DFT results

At the AM05 level, Fe₃NiPd₂ (C2/m) (at 9 GPa) shows a net moment of 1.58 μB/atom.

At the PBEsol level, CoCuO₄ (I4₁md) shows a net moment of 0.31 μB/atom.

At the HSE06 level, CrHfNaTe₄ (Cm) (FM) shows a net moment of 0.43 μB/atom.

According to PBEsol, MnHgCl2 (C2/m) has a net moment of 0.00 μB/atom.

According to r²SCAN, Fe2Pd9Bi (I4/mmm) (remark: not the ground state) has a net moment of 0.76 μB/atom.

At the PBEsol level, C₃N₃Nb₅Ti (P3m1) shows a net moment of 0.05 μB/atom.

At the PBEsol level, CoGeLa (P4/nmm) (in the LaCoSi lattice) shows a net moment of 0.07 μB/atom.

According to PBEsol, Ni₂O₆Y (P3̄1m) has a net moment of 0.06 μB/atom.

According to SOGGA, CrPt (P4/mmm) has a net moment of 0.00 μB/atom.

According to PBEsol+SOC, zeta-MnZn₁₃ has a net moment of 0.09 μB/atom.

According to optPBE-vdW, CoNb₄NiW₂ (R3̄m) ((0001) in-plane biaxial strain of +2%) has a net moment of 0.11 μB/atom.

At the HSE06 level, O₄Te₃U₄ (I4/mmm) (+4.5% uniaxial strain parallel to [001]) shows a net moment of 0.91 μB/atom.